First-principles data

Au2NbTaZr (Cmcm); r2SCAN+SOC; mean density of states in a window of roughly ±0.4 eV centred on E_F: 0.689 states/eV per atom
BaAu4Bi (F-43m); DFT (PBEsol); mean density of states in a window of roughly ±0.4 eV centred on E_F: 0.311 states/eV per atom; G_VRH: 25.05 GPa; Hill-averaged Young's modulus: 69.13 GPa; elastic constant C11: 124.5 GPa; elastic constant C12: 81.71 GPa; elastic constant C44: 27.84 GPa
Nb4ZnAlC2 (P-6m2), neutral Zn-on-C antisite, 32-atom cell; r2SCAN+SOC; mean density of states in a window of roughly ±0.4 eV centred on E_F: 0.429 states/eV per atom
GaGeY (P3m1), neutral V(Y) defect, 24-atom supercell; hybrid DFT (HSE06); mean density of states in a window of roughly ±0.4 eV centred on E_F: 0.237 states/eV per atom
Al3Cu (I4/mmm); DFT (LDA); mean density of states in a window of roughly ±0.4 eV centred on E_F: 0.365 states/eV per atom
Cu4Ga6La (P-6m2), neutral V(Ga) defect (12-fold site), 33-atom supercell; DFT (PBEsol); mean density of states in a window of roughly ±0.4 eV centred on E_F: 0.315 states/eV per atom
Mn4Fe4Co (I4/mmm); DFT (PBEsol); mean density of states in a window of roughly ±0.4 eV centred on E_F: 1.244 states/eV per atom; spin polarisation near the Fermi level: 25.95 %; largest on-site spin moment: 2.011 μ_B
CoIrMnSi (Imm2); DFT (r2SCAN); mean density of states in a window of roughly ±0.4 eV centred on E_F: 0.229 states/eV per atom; spin polarisation near the Fermi level: 93.64 %; G_VRH: 94.92 GPa; Hill-averaged Young's modulus: 251.6 GPa; largest on-site spin moment: 3.489 μ_B; Poisson's ratio (Voigt–Reuss–Hill average): 0.326
PtRu6 (C2/m), neutral C(i) defect, 35-atom supercell; HSEsol; mean density of states in a window of roughly ±0.4 eV centred on E_F: 0.734 states/eV per atom
Cu5Ni2Pt (Pbam), Ag(Pt) defect, 1/4 substitution; MS-PBEl; mean density of states in a window of roughly ±0.4 eV centred on E_F: 0.772 states/eV per atom
La2BiTe (R-3m), P substituting for Te, 1 in 7; HISS; mean density of states in a window of roughly ±0.4 eV centred on E_F: 0.351 states/eV per atom
HfV6P4 (P-6m2), neutral Hf-on-V antisite (4-fold site), 33-atom cell; BLYP; mean density of states in a window of roughly ±0.4 eV centred on E_F: 0.841 states/eV per atom
Ba3MnO6Sb2 (P-3), K(Ba) defect (9-fold site), 1/9 substitution; DFT (PBEsol); mean density of states in a window of roughly ±0.4 eV centred on E_F: 0.207 states/eV per atom; spin polarisation near the Fermi level: 7.41 %; net spin magnetization integrated over the cell: 12.76 μ_B; largest on-site spin moment: 3.861 μ_B
HfSb2 (P4/nmm), neutral V(Hf) defect, 24-atom supercell; hybrid DFT (HSE06); mean density of states in a window of roughly ±0.4 eV centred on E_F: 0.375 states/eV per atom
Fe4RuTi5 (P4/mmm), Nb(Ti) defect (site 1 of 3), 1/20 substitution; DFT (PBEsol) (remark: doubtful); mean density of states in a window of roughly ±0.4 eV centred on E_F: 0.557 states/eV per atom
BiCu2La5 (I4/mcm), Sn(Bi) defect, 1/4 substitution; DFT (PBEsol); mean density of states in a window of roughly ±0.4 eV centred on E_F: 1.272 states/eV per atom
Mo14TaZr (Cmmm); r2SCAN+SOC; mean density of states in a window of roughly ±0.4 eV centred on E_F: 0.523 states/eV per atom
Sc5Pd4Zn (P4/mmm), neutral Pd vacancy (site 2 of 2), 40-atom cell; SOGGA; mean density of states in a window of roughly ±0.4 eV centred on E_F: 0.793 states/eV per atom
LaZn3In (C2/m); DFT (PBEsol); mean density of states in a window of roughly ±0.4 eV centred on E_F: 0.471 states/eV per atom
Al5RuTi (P4/mmm), Hf(Ti) defect, 1/4 substitution; DFT (r2SCAN); mean density of states in a window of roughly ±0.4 eV centred on E_F: 0.383 states/eV per atom
MgIr2O6 (P42/mnm), neutral Mg vacancy, 36-atom cell; DFT (PBEsol); mean density of states in a window of roughly ±0.4 eV centred on E_F: 0.513 states/eV per atom
MoS2Se2Ti (Pm), I(S) defect (site 3 of 4), with 25% iodine; DFT (r2SCAN); mean density of states in a window of roughly ±0.4 eV centred on E_F: 0.581 states/eV per atom
AsHf (R3m); hybrid DFT (HSE06); mean density of states in a window of roughly ±0.4 eV centred on E_F: 0.195 states/eV per atom
enargite-type Cu3S4Sb, Zn(Cu) defect (site 1 of 2), 1/12 substitution; DFT (r2SCAN); mean density of states in a window of roughly ±0.4 eV centred on E_F: 0.306 states/eV per atom
β-Ti3Au (Pm-3n); rMS-RPBEl; mean density of states in a window of roughly ±0.4 eV centred on E_F: 1.027 states/eV per atom
ordered Ba0.5Sr0.5FeO3 (P4/mmm), neutral V(Sr) defect, 40-atom supercell; DFT (PBEsol); mean density of states in a window of roughly ±0.4 eV centred on E_F: 0.345 states/eV per atom; spin polarisation near the Fermi level: -18.76 %; largest on-site spin moment: 2.710 μ_B
β-LiPb, In(Pb) defect, 1/16 substitution; DFT (r2SCAN); mean density of states in a window of roughly ±0.4 eV centred on E_F: 0.332 states/eV per atom
ordered Sc3Hf0.5Zr0.5O6 (Pm); hybrid DFT (HSE06); mean density of states in a window of roughly ±0.4 eV centred on E_F: 0.056 states/eV per atom; excess enthalpy over a mechanical mixture of P21/m Sc3ZrO6 and P21/m Sc3HfO6: 0.169 meV atom⁻¹
Ru5Si3 (Pbam), Bi(Ru) defect (next to 8 Ru and 6 Si), 1/20 substitution; SCAN; mean density of states in a window of roughly ±0.4 eV centred on E_F: 0.552 states/eV per atom
RhPdCuIn (F-43m), Ag substituting for Rh, 1 in 8; N12; mean density of states in a window of roughly ±0.4 eV centred on E_F: 0.310 states/eV per atom
Ge2Te (P21/m); hybrid DFT (HSE06); mean density of states in a window of roughly ±0.4 eV centred on E_F: 0.110 states/eV per atom
Cr3Cu2SbSe8 (R-3m), neutral H(i) defect, 28-atom supercell; DFT (r2SCAN); mean density of states in a window of roughly ±0.4 eV centred on E_F: 0.175 states/eV per atom; spin polarisation near the Fermi level: 5.73 %; net spin magnetization integrated over the cell: 16.62 μ_B; largest on-site spin moment: 3.024 μ_B